Ge, Al in an interstitial position, 1×10²⁰ cm⁻³ of defects in the +1 charge state, neglecting phonon-carrier scattering / r2SCAN + T-matrix and Boltzmann transport (remark: this method missed its lab check on dopants that give free carriers) / lattice contribution to thermal conductivity at 300 K including boundary scattering with L_b = 20 nm: 6.32 W/m-K / lattice contribution to thermal conductivity at 300 K including boundary scattering with L_b = 100 nm: 12.0 W/m-K / lattice contribution to thermal conductivity at 300 K including boundary scattering with L_b = 1000 nm: 21.4 W/m-K
β-Si3N4(0001) surface with 6.0 NH2 and 6.0 NH groups per nm², O atom (bonded to C and Hf; accepting an H bond from N; one of 4 alike) of intact adsorbed Hf(OiPr)4, surface concentration Γ = 0.67 nm⁻² / PBEsol ΔSCF on r2SCAN+rVV10 geometries (remark: not checked against measurements) / core-level O 1s binding-energy shift (relative to O bonded to C and Hf in gaseous Hf(OiPr)4): -1.46 eV
amorphous phase of In-Ga-Zn-O with 4:2:3 cation stoichiometry, Zn atom (neighbours O at 1.90, 1.97, 2.04 and 2.15 Å; H at 1.72 Å; nearest metal Zn at 2.76 Å; 1.72 Å from the defect) at interstitial H (charge 0; as H on metal; nearest metals Zn at 1.7 Å, In at 2.4 Å, Zn at 3.0 Å, In at 3.2 Å and Zn at 3.2 Å) / LAK on r2SCAN geometries (remark: a learned potential made the glass; the structure isn't a minimum in HSE06; the isotropic part lacks core polarization; this form is never the stable one in HSE06) / isotropic value of the ⁶⁷Zn hyperfine A tensor: -84.0 MHz / principal value of A(⁶⁷Zn) with the smallest magnitude: -64.0 MHz / zinc-67 principal hyperfine parameter A of intermediate magnitude: -81.0 MHz / largest-magnitude principal component of the zinc-67 hyperfine interaction: -108 MHz
bare TiN(100), reaction Mo(MeCp)(CO)2(NO) → O* + C8H7MoNO2* (Mo(MeCp)(CO)2(NO) = dicarbonyl(methylcyclopentadienyl)(nitrosyl)molybdenum) at a full inhibitor layer of butanethiol (bound by BuSH → C4H9S* + ½ H2; 5.6 per nm²), less one molecule per cell,, 1.78 nm² cell / r2SCAN+rVV10 (remark: not checked against measurements; an unconfirmed saddle; the reference layer relaxed to a lower form) / transition-state energy referenced to the reactants at infinite separation: 1.29 eV / activation energy from the adsorbed state: 1.88 eV / shift of the transition-state energy by the inhibitor, inhibited less uninhibited surface, each at its best site: 3.80 eV
gaseous ReO2H, name: hydridodioxorhenium / CCSD(T)//ωB97X-D3(BJ) (remark: not checked against measurements; a ground state's spin is unsure) / IE_ad: 9.29 eV / vertical electron affinity: 2.40 eV / adiabatic electron affinity EA_ad: 2.52 eV
free-standing (010) slab of antipolar orthorhombic (Pbca) Hf0.5Zr0.5O2 with 2 cation layers, indexed with a = 10.0 Å, b = 5.2 Å, c = 5.1 Å, alternating Hf/Zr layers, no adsorbates / r2SCAN+rVV10 (remark: not checked against measurements; the film left that phase as it relaxed, and what it became depends on the search) / mean bond length of oxygen with 2 cation neighbours on the face of higher vacuum level E_vac: 1.95 angstrom / average Bader charge of O bonded to 2 cations at the surface with the higher vacuum level: -1.21 e / mean bond length of oxygen with 4 cation neighbours on the face of higher vacuum level E_vac: 2.18 angstrom / average Bader charge of O bonded to 4 cations at the surface with the higher vacuum level: -1.36 e
gas-phase dissociative ionization e⁻ + ZnMe(SMe) → Zn(SMe) + CH3⁺ + 2 e⁻ / PBE0-D3(BJ)//ωB97X-D3(BJ) (remark: not checked against measurements) / 0 K thermochemical limit for the reaction: 12.98 eV
a-HfO2 with an OH site density of 6.7 sites/nm², inhibitor layer of aniline (bound by aniline + OH* → C6H6N* + H2O), surface cell area 1.19 nm² / ωB97M-V//r2SCAN+rVV10 (remark: r2SCAN+rVV10 missed its lab check on layers' densities and losses; one patch of a glass that a learned potential made; the full layer is unfavourable at 200 °C and 100 Pa) / θ_sat, until sites run out or further molecules gain over 0.6 eV less than the first: 4.2 molecules per nm²
GaN, As substitutional on N, global-minimum configuration found for each charge state / DFT-HSE06 (remark: not checked against measurements) / lowest eigenvalue of the elastic dipole tensor in charge state 0 (positive for lattice expansion): 21.1 eV / intermediate eigenvalue of the elastic dipole tensor in charge state 0 (positive for lattice expansion): 21.1 eV / largest principal value of the elastic dipole tensor in charge state 0 (positive for lattice expansion): 22.1 eV
otherwise H-covered GaN(0001), reaction NH2* + H* → NH3(g) (recombinative desorption) at two neighbouring top atoms (Al-NH2 and Ga-H), H on three top atoms in four, 1.05 nm² cell / HSE06-D3(BJ)//r2SCAN+rVV10 (remark: r2SCAN+rVV10 missed its lab check on barriers) / activation energy barrier (E_a): 1.46 eV / reverse reaction barrier relative to the adsorbed product state: 0.50 eV / overall activation energy, largest rise from any state to a later one, with desorption included: 3.16 eV
the reaction SiClCH3* → SiCH3* + Cl* on Si-terminated ZrSi2(021) (axes c < a < b) / harmonic transition-state theory on r2SCAN+rVV10//rev-vdW-DF2 (remark: the same calculation in rev-vdW-DF2 missed its lab check on barriers) / log10 of the rate constant of the forward reaction in s⁻¹ at 200 °C: 8.2 / log10 of the rate constant of the forward reaction in s⁻¹ at 300 °C: 9.0 / log10 of the rate constant of the forward reaction in s⁻¹ at 400 °C: 9.6 / log10 of the reverse rate constant in s⁻¹ at 300 °C, per site at unit coverages: 2.1
TaC (space group No. 225), Si diffusion via vacancies, Ta-site substitutional–vacancy pair, vacancy also on the Ta site / PBEsol on r2SCAN geometries (remark: the same calculation in r2SCAN missed its lab check; a saddle isn't fully relaxed) / activation energy of diffusion at a fixed vacancy concentration: 4.62 eV